DFT results

formula	symmetry	system	theory	remark	result
Mg replacing Cu at the Σ5 [001](310) symmetrical tilt boundary of fcc Cu	-	one Mg atom per 0.20 nm² of boundary, pulled along its normal at 0 K with the lateral lattice held, 40-site bicrystal 3.6 Å across at its narrowest with boundaries 12 Å apart	RPBE	not checked against measurements; usually a few % past an instability	theoretical tensile strength from the maximum of the normal stress–strain curve 12.4 GPa
HZO	Pc, No. 7	substitutional strontium on the hafnium site (Sr_Hf), net spin 0 μB at charge 0 and 1 μB at charge -1	HISS	one charge is never the lowest (negative U); this method missed its lab check	transition level ε(0/1−) measured from the VBM 1.94 eV; transition level ε(0/1−) measured down from the CBM 4.56 eV
one B atom on free-standing monolayer 1H-WSe2 with two Se vacancies, one in each face and as close as they can be	-	where it lands	HSE06-D3(BJ) on r2SCAN+rVV10 geometries	bonds of the sheet break open	magnetic moment from the integrated net spin density 1 μB; calculated HOMO–LUMO gap at the Γ point in a periodic sheet of 79 atoms 0.69 eV
tetragonal hafnium orthosilicate	I41/amd, No. 141	substitutional yttrium on the hafnium site next to substitutional nitrogen on the oxygen site (Y_Hf–N_O), in its lowest form at each charge	DD-r2SCAN	the pair may not be bound; not checked against measurements	transition level ε(0/1−) measured from the VBM 2.79 eV; pressure coefficient of the (0/-1) transition level relative to the valence band maximum 1 meV/GPa; ∂(E_CBM − ε(0/-1))/∂P 23 meV/GPa
Pd2Si	P-62m	Mo migration by the vacancy mechanism, on Pd's site, paired with a vacancy of Pd	DFT (r2SCAN)	not checked against measurements	binding energy of the solute–vacancy pair (positive values mean binding) 0.15 eV
SiCl2I2* → SiCl2I* + I* on Co/Si-terminated CoSi2(110)	-	-	rev-vdW-DF2	this method missed its lab check	energy barrier for the surface reaction from the adsorbed initial state 0.25 eV; ETS relative to the gas-phase reactant -0.75 eV
bare InAs(110)	-	neutral Be atom on In's site, 1.57 nm² cell	r2SCAN+rVV10	-	mean Be–host bond length ⟨d⟩ at a site in the outermost atomic layer 2.24 Å; mean Be–host bond length d_avg at a site in the second atomic layer 2.30 Å; avg. Be-host bond length (Be in atomic layer 3) 2.32 Å; mean Be-host bond length in the third subsurface layer 2.33 Å; d_avg of the Be–host bonds with Be in atomic layer 6 2.33 Å
amorphous indium gallium zinc oxide with an atomic ratio of In:Ga:Zn = 1:3:2	-	O atom (bonded to 1 In, 2 Ga and 1 Zn; 3.31 Å from the defect) at an O vacancy with one H 3.9 Å away (charge -1; as H on metal; the missing O was bonded to 2 Ga and 1 Zn; the metals nearest to the vacant site are Zn at 1.2 Å, Ga at 1.8 Å, Ga at 2.2 Å, Zn at 3.1 Å and Zn at 3.6 Å)	LAK on r2SCAN geometries	such values missed their lab check; a learned potential made the glass; metals trap two of the electrons, and in HSE06 such forms are almost never as stable as charge +1; includes a lasting rearrangement of the glass	¹⁷O quadrupolar coupling constant C_Q 2.68 MHz
A-type lanthana	-	substitutional bismuth on the lanthanum site (Bi_La), net spin 1 μB at charge -1 and 0 μB at charge -2	hybrid DFT (HSE06)	one charge is never the lowest (negative U); the same atoms are lower as another defect; the host also self-traps holes; such values missed their lab check	photoluminescence linewidth at 0 K for recombination of a valence-band hole with the defect in charge state -2 0.42 eV
cubic SrTiO3 (Pm-3m) doped with Ta on 6.25% of the Ti sites (1.0×10²¹ cm⁻³)	-	periodic array of neutral dopants, at the undoped r2SCAN lattice, no spin-orbit coupling	HSE06 on r2SCAN geometries	this method missed its lab check; forms that distort the whole host were lower	Fermi energy measured from the top of the valence band 3.578 eV; electron effective mass from the plasma frequency 0.669 mₑ; bare plasma energy 1.47 eV
the reactant complex of the gas-phase protolysis IrCl(CO)3 + (CH3)3CNH2 → Ir((CH3)3CNH)(CO)3 + HCl	-	singlet	r2SCAN-D4//ωB97X-D3(BJ)	not checked against measurements	ΔH_298 with respect to the isolated reactants -46.7 kJ mol⁻¹
Ru diffusion along the coincidence interface of Cu(111) with bcc Ta(110)	-	matched at 14:10 surface cells, rotated by 10.2°, Ta strained by 3.1% and -2.7%	RPBE	the same calculation in r2SCAN missed its lab check; an idealized interface; may depend on the cell's width	energy of the segregated solute minus that at its most stable site in bulk Cu -1.15 eV
Co(acac)3 adsorbed on Co/Si-terminated CoSi(100) precovered with 10.2 H per nm²	-	1.56 nm² cell, acac: acetylacetonate	rev-vdW-DF2	-	longest C–C bond in the adsorbed species 1.51 Å; length of the longest Co-O bond within the adsorbed species 1.89 Å; d(C–O) in the adsorbate 1.28 Å
bare Rh(111)	-	ordered monolayer of the thiol C11H24S (R-SH → RS* + ½ H2, R = undecyl), 4.02 molecules per nm², 1 per cell	BEEF-vdW on rev-vdW-DF2 geometries	this kind of calculation missed its lab check; such changes were mostly too negative	overlayer-induced change in work function ΔW -1.41 eV
P-doped silica glass (PSG, atomic P/Si = 1/8, Si32P4O74 supercell)	-	reaction P=O + H2 → P(H)-OH of one molecule with one P=O bond, at one 1.45 Å bond picked as typical, with the attacked P bonded to O at 1.45, O at 1.57, O at 1.57 and O at 1.58 Å, and the double bond's O to 1 P	r2SCAN on r2SCAN+rVV10 geometries	not checked against measurements; the glass is a bond-switching model	energy of the pre-reaction complex relative to the gas-phase molecule and the bare glass -0.03 eV
bixbyite indium(III) oxide	-	substitutional carbon on the oxygen site (C_O), net spin 1 μB at charge +3 and 0 μB at charge +2	DFT (r2SCAN)	it has rearranged away from the named sites; a lower state was found; one charge is never the lowest (negative U); this method missed its lab check	transition level ε(3+/2+) measured from the VBM 0.84 eV; transition level ε(3+/2+) measured down from the CBM 0.83 eV